Calculated properties

compound  space group  functional  result
C11H15Cl2NO2  P21  r2SCAN+rVV10  C46 0.9 GPa
zinc manganese nitride (ZnMn3N2)  P6_3/mmc  r2SCAN  C11 241 GPa; C12 60.6 GPa; C13 56.2 GPa; C33 236 GPa; C44 87.1 GPa
Na3B7O12  P-1  r2SCAN  C24 -16.3 GPa; C25 2.4 GPa; C26 -4.2 GPa; C34 -14.5 GPa; C35 7.3 GPa; C36 2.2 GPa
intermetallic Ta3Ru4Cu  Pmmm  r2SCAN  C11 360 GPa; C12 237 GPa; C13 221 GPa; C22 367 GPa; C23 161 GPa; C33 380 GPa
BiCuSF2  Cmcm  r2SCAN  C11 99.3 GPa; C12 25.2 GPa; C13 63.2 GPa; C22 40.7 GPa; C23 48.0 GPa; C33 165 GPa
yttrium nickel zinc germanide (YNiZnGe2)  I-4m2  r2SCAN  C11 190 GPa; C12 62.2 GPa; C13 75.4 GPa; C33 196 GPa; C44 59.0 GPa; C66 49.5 GPa
Mn6(PO4)4·H2O  Cc  r2SCAN+U  C11 178 GPa; C12 70.4 GPa; C13 70.3 GPa; C22 164 GPa; C23 82.5 GPa; C33 151 GPa
ScNi4Ag  F-43m  r2SCAN  C11 261 GPa; C12 119 GPa; C44 89.9 GPa
scandium zinc oxide (Sc3Zn3O)  Fd-3m  r2SCAN  C11 229 GPa; C12 51.6 GPa; C44 78.4 GPa
orthorhombic barium dihydride  -  r2SCAN  C11 47.4 GPa; C12 17.2 GPa; C13 16.8 GPa; C22 58.8 GPa; C23 25.2 GPa; C33 58.5 GPa
Zr2CrCoIr2Al2  P-4m2  r2SCAN  C11 296 GPa; C12 86.6 GPa; C13 146 GPa; C33 200 GPa; C44 111 GPa; C66 67.0 GPa
LaMgRh2Ga2  P-3m1  r2SCAN  C11 190 GPa; C12 79.4 GPa; C13 64.2 GPa; C33 135 GPa; C44 44.0 GPa; C14 21.6 GPa
intermetallic CaNiAu  Imma  r2SCAN  C11 123 GPa; C12 69.8 GPa; C13 90.8 GPa; C22 159 GPa; C23 74.5 GPa; C33 139 GPa
intermetallic Ni8Cu  I4/mmm  r2SCAN  C11 364 GPa; C12 100 GPa; C13 173 GPa; C33 293 GPa; C44 128 GPa; C66 60.9 GPa
C2H10AlB5N2O10  Pc  r2SCAN+rVV10  C11 153 GPa; C12 24.3 GPa; C13 37.4 GPa; C22 37.7 GPa; C23 25.8 GPa; C33 51.3 GPa
CuMn2(AsO4)2  P-1  r2SCAN+U  C11 145 GPa; C12 68.0 GPa; C13 64.2 GPa; C22 104 GPa; C23 49.1 GPa; C33 127 GPa